near-interface Ga dangling bond with three N back-bonds at SiO₂ on both polar faces of Al₀.₂₅Ga₀.₇₅N, 0.6 Å into the Al0.25Ga0.75N from interface 1, the metal face, (0001), of Al0.25Ga0.75N against SiO2, total charge 0, reaction: among the atoms of Ga• + HF, a step that breaks F-H and forms Al-F and O-H
functional: LC-ωPBE
remark: one path at one site in one model; an end point may not be fully relaxed; the path dips below its end; not checked against measurements
energy of the final state with respect to the neutral dangling bond plus free HF: -1.61 eV

amorphous In-Zn-O with In:Zn = 1:2, In atom (bonded to 6 O; 3.65 Å from the defect) at interstitial H (charge -1; as a hydroxyl; nearest metals Zn at 2.3 Å, Zn at 2.5 Å, In at 2.6 Å, In at 2.6 Å and In at 2.8 Å)
functional: r2SCAN
remark: such values missed their lab check, which had only other elements; a learned potential made the glass; it may ionize in a larger cell; metals trap two of the electrons, and in HSE06 such forms are almost never as stable as charge +1; includes a lasting rearrangement of the glass
¹¹⁵In quadrupole coupling C_Q (eQV_zz/h): 102 MHz
electric-field-gradient (EFG) asymmetry η: 0.47

SiH₂Cl₂* → SiHCl₂* + H* on CoSi₂(111), Si-terminated, 3.4 acac nm⁻² precoverage, 1.49 nm² cell, acac: acetylacetonate
functional: harmonic transition-state theory on rev-vdW-DF2
remark: this method missed its lab check on clean surfaces' barriers; the surface itself rearranges; the layer rearranges into a lower form than its reference; an adsorbed state may be short-lived; the layer has a lower arrangement that the search missed; counts from the reactant's rearranged layer; the top may be too high, as its layer is in a higher form than the reactant's
log10 of the forward rate coefficient in s⁻¹ at 200 °C: 2.3
log10 of the forward rate coefficient in s⁻¹ at 300 °C: 4.1
log10 of the forward rate coefficient in s⁻¹ at 400 °C: 5.3

pristine Si₀.₅Ge₀.₅(100) with buckled dimers in a p(2×2) arrangement, surface Si atom (bonded to Si and 2 Ge, and to F of the adsorbate; 0.5 Å below the adsorbate-free surface's top heavy atom; one of 2 alike) beside reacted WF6 (split into F5W (on Ge and Si) and F (on Si)), coverage 0.82 per nm²
functional: HSE06 ΔSCF on r2SCAN+rVV10 geometries
remark: its lab check passed, but had no case like this; one random arrangement of the alloy; other products may be lower; less sure, as electrons probably drifted into a level that the hole pulls down
binding energy E_b of the silicon 2p3/2 level with respect to the vacuum level of the surface without adsorbates (calibrated to one measured line): 105.29 eV
Si 2p3/2 binding energy shift relative to the substrate peak: 1.07 eV

reaction Al(C2H5)2(acac)* → Al(C2H5)(acac)* + C2H5* on Al/Cu-terminated θ-CuAl2(101), acac: acetylacetonate
functional: rev-vdW-DF2
remark: the saddle has no imaginary mode on a rigid slab; the surface itself rearranges; the barrier may be too low, as DFT didn't follow the whole path; the barrier may be far too high, as the path may not begin at the reactant's lowest pose
breaking Al-C bond distance at the TS: 2.36 angstrom
net Bader charge of the adsorbate at the transition state: -1.39 e
ΔZPE‡ (forward): -0.02 eV

GaAlAs₂ in the P-4m2 structure with 12.5% Zn occupancy of the Al sublattice (1.4×10²¹ cm⁻³), ordered alloy, periodic array of neutral dopants, at the undoped r2SCAN lattice, no spin-orbit coupling
functional: LAK on r2SCAN geometries
remark: not checked against measurements
shift of the valence band maximum on doping, referenced to the host atomic cores: 0.177 eV
Bloch spectral weight of the VB edge: 93 %
Zn contribution to the valence band maximum: 4.1 %
ΔE_CBM (doped minus undoped, host cores aligned): 0.077 eV
spectral weight P_Km(k) of the conduction band edge state: 99 %
percentage contribution of zinc to the conduction band minimum (CBM): 0.6 %

amorphous In-Zn-O with In:Zn = 2:1, O atom (bonded to 2 In and 2 Zn at 1.89 to 2.28 Å), defect-free, quenched sample 3
functional: r2SCAN
remark: such values missed their lab check; a learned potential made the glass
¹⁷O NMR quadrupolar coupling parameter C_Q: -3.29 MHz
electric-field-gradient (EFG) asymmetry η: 0.56

SiO2 on the polar faces of 4H-SiC (model 4), regular C-C bond with added 2 F (charge 0; 0.4 Å into the 4H-SiC from the interface at the Si face (0001) of 4H-SiC; nearest its centre are C at 1.2 Å, C at 1.2 Å and F at 1.3 Å) in a stack
functional: PBEsol on HSE06 geometries
remark: atoms' shifts narrowly missed their lab check; one small model of the interface; a bond of the stack has broken; the named bond stays whole, and another breaks
change in C 1s binding energy on introducing the defect (initial-state model, single atom, lower in value of 2 kinds of site 1.2 Å from the defect centre): -0.63 eV
initial-state C 1s core-electron binding energy shift (ΔCEBE) induced by the defect on one atom lying 1.2 Å from its centre, the higher in value of 2 classes at that radius: 1.63 eV
defect-induced Si 2p core-level binding-energy shift without final-state effects, for an individual atom 2.2 Å from the defect centre: 0.09 eV
defect-induced C 1s core-level binding-energy shift without final-state effects, for an individual atom 2.4 Å from the defect centre: 0.03 eV
defect-induced C 1s core-level binding-energy shift without final-state effects, for an individual atom 2.5 Å from the defect centre: -0.21 eV
defect-induced O 1s core-level binding-energy shift without final-state effects, for an individual atom 2.7 Å from the defect centre: -0.27 eV